| Crystal | Space group | System | Theory | Remark | Energy of formation [eV] |
|---|---|---|---|---|---|
| ordered Sn0.125Ge0.625Si0.25 | #156 | neutral vacancy on the germanium sublattice (site 2 of 5), 32-atom cell, μ_i = μ_i(pure element) | r2SCAN | doubtful: it includes the strain energy of another functional's geometry | 2.7 |
| ordered Ge0.25Si0.75 | #160 | neutral vacancy on the silicon sublattice (site 3 of 6), Si-rich environment, 32 atoms per supercell | PBEsol | doubtful: the cell, or its vacuum, may be too small for this result | 2.8 |